Crystal & Case & Theory & Remark & Result \\
\hline
β-Si3N4(0001) with mixed OH/NH termination (6.0 and 6.0 groups per nm², respectively) & reaction O-H* + Mo(cht)(CO)3 → O-Mo(CO)3(cht·H)* (Mo(cht)(CO)3 = tricarbonyl(cycloheptatriene)molybdenum), 10 Pa gas pressure, 1.50 nm² cell & transition-state theory on rev-vdW-DF2//r²SCAN+rVV10 & this method missed its lab check on sticking probabilities; the product can fall back, so it assumes a further step that takes 1 s; the slab has a lower form; with estimated vibrations & log10 of the net rate per site in s⁻¹, ignoring competing reactions (150 °C) -11.2; log10 of the net rate per site in s⁻¹, ignoring competing reactions (250 °C) -12.1; log10 of the net rate per site in s⁻¹, ignoring competing reactions (350 °C) -12.6; log10 of the net rate per site in s⁻¹, ignoring competing reactions (450 °C) -13.0 \\
OH-terminated amorphous SiO2 (4.1 OH nm⁻²) & reaction O-H* + Ta(NMe2)5 → O-Ta(NMe2)4* + HNMe2 (Ta(NMe2)5 = pentakis(dimethylamido)tantalum) at a full inhibitor layer of acetic acid (bound by AcOH + OH* → C2H3O2* + H2O; 3.4 per nm²), less one molecule per cell,, 10 Pa gas pressure, 1.45 nm² cell & transition-state theory on rev-vdW-DF2//r²SCAN+rVV10 & not checked against measurements; from a constrained structure, not a true saddle; one patch of a glass that a learned potential made; the slab has a lower form; with estimated vibrations & log10 of the net rate per site in s⁻¹, ignoring competing reactions (150 °C) -2.4; log10 of the net rate per site in s⁻¹, ignoring competing reactions (250 °C) -2.8; log10 of the net rate per site in s⁻¹, ignoring competing reactions (350 °C) -3.0 \\
clean TiN(100) surface & reaction [C8H10N]* + Ru(EtCp)2 → EtCp* + [C8H10N]Ru(EtCp)* (Ru(EtCp)2 = bis(ethylcyclopentadienyl)ruthenium) at a full inhibitor layer of N,N-dimethylaniline (bound by PhNMe2 → C8H10N* + ½ H2; 2.2 per nm²), less one molecule per cell,, 10 Pa gas pressure, 1.78 nm² cell & transition-state theory on optB88-vdW//r²SCAN+rVV10 & not checked against measurements; from a constrained structure, not a true saddle; its electronic state is in doubt; the final products' energy is unknown; with estimated vibrations & log10 of the net rate per site in s⁻¹, ignoring competing reactions (150 °C) -51.3; log10 of the net rate per site in s⁻¹, ignoring competing reactions (250 °C) -39.3; log10 of the net rate per site in s⁻¹, ignoring competing reactions (350 °C) -32.8 \\
pristine amorphous HfO2 & reaction [C6H5N]H* + MoCl5 → [C6H5N]MoCl4* + HCl at a full inhibitor layer of aniline (bound by aniline → C6H6N* + H*; 1.7 per nm²), less one molecule per cell,, 10 Pa gas pressure, 1.19 nm² cell & transition-state theory on HSE06-D3(BJ)//r²SCAN+rVV10 & not checked against measurements; an upper limit; one patch of a glass that a learned potential made; other bonds change too; the reference layer relaxed to a lower form; with estimated vibrations & log10 of the net rate per site in s⁻¹, ignoring competing reactions (250 °C) 4.1; log10 of the net rate per site in s⁻¹, ignoring competing reactions (400 °C) 4.1; log10 of the net rate per site in s⁻¹, ignoring competing reactions (550 °C) 4.0 \\
clean tungsten (110) surface & reaction Hf(NMe2)4 → Hf(NMe2)3* + NMe2* (Hf(NMe2)4 = tetrakis(dimethylamido)hafnium) at a full inhibitor layer of butanethiol (bound by BuSH → C4H9* + S* + ½ H2; 2.7 per nm²), 10 Pa gas pressure, 1.48 nm² cell & transition-state theory on rev-vdW-DF2//r²SCAN+rVV10 & not checked against measurements; the inhibitors move aside, over an unknown barrier; with estimated vibrations & log10 of the net rate per site in s⁻¹, ignoring competing reactions (150 °C) -17.7; log10 of the net rate per site in s⁻¹, ignoring competing reactions (250 °C) -15.8; log10 of the net rate per site in s⁻¹, ignoring competing reactions (350 °C) -15.8 \\
OH-terminated amorphous Al2O3 (7.2 OH nm⁻²) & reaction O-H* + WCl5 → O-WCl4* + HCl at a full inhibitor layer of acetylacetone (enol) (bound by Hacac + OH* → C5H7O2* + H2O; 3.6 per nm²), 10 Pa gas pressure, 1.11 nm² cell & transition-state theory on rev-vdW-DF2//r²SCAN+rVV10 & not checked against measurements; a surface atom is drawn up, over an unknown barrier; an unconfirmed saddle; one patch of a glass that a learned potential made; the slab has a lower form; with estimated vibrations & log10 of the net rate per site in s⁻¹, ignoring competing reactions (250 °C) -10.4; log10 of the net rate per site in s⁻¹, ignoring competing reactions (400 °C) -8.3; log10 of the net rate per site in s⁻¹, ignoring competing reactions (550 °C) -6.9 \\
bare Mo(110) & reaction Mo(NtBu)2(NMe2)2 → Mo(NtBu)(NMe2)2* + NtBu* (Mo(NtBu)2(NMe2)2 = bis(tert-butylimido)bis(dimethylamido)molybdenum) at a full inhibitor layer of butanal (bound by butanal → C4H7O* + ½ H2; 5.9 per nm²), less one molecule per cell,, 1.54 nm² cell, gas at 10 Pa & transition-state theory on rev-vdW-DF2//r²SCAN+rVV10 & not checked against measurements; a structure isn't fully relaxed; a surface atom is drawn up, over an unknown barrier; from a constrained structure, not a true saddle; its electronic state is in doubt; the final products' energy is unknown; with estimated vibrations & log10 of the net rate per site in s⁻¹, ignoring competing reactions (150 °C) -80.0; log10 of the net rate per site in s⁻¹, ignoring competing reactions (250 °C) -65.9; log10 of the net rate per site in s⁻¹, ignoring competing reactions (350 °C) -56.3 \\
clean copper (111) surface & reaction HfCp(NMe2)3 → C11H22HfN3* + H* (by C-H scission; HfCp(NMe2)3 = (cyclopentadienyl)tris(dimethylamido)hafnium) at a full inhibitor layer of methanesulfonic acid (bound by MeSO3H → CH3SO3* + ½ H2; 5.4 per nm²), 10 Pa gas pressure, 1.48 nm² cell & transition-state theory on rev-vdW-DF2//r²SCAN+rVV10 & not checked against measurements; a spectator ligand has slipped on or left its metal; an unconfirmed saddle; assumes that the H is carried off; the inhibitors move aside, over an unknown barrier; the reference layer relaxed to a lower form; with estimated vibrations & log10 of the net rate per site in s⁻¹, ignoring competing reactions (150 °C) -17.8; log10 of the net rate per site in s⁻¹, ignoring competing reactions (250 °C) -14.9; log10 of the net rate per site in s⁻¹, ignoring competing reactions (350 °C) -12.9 \\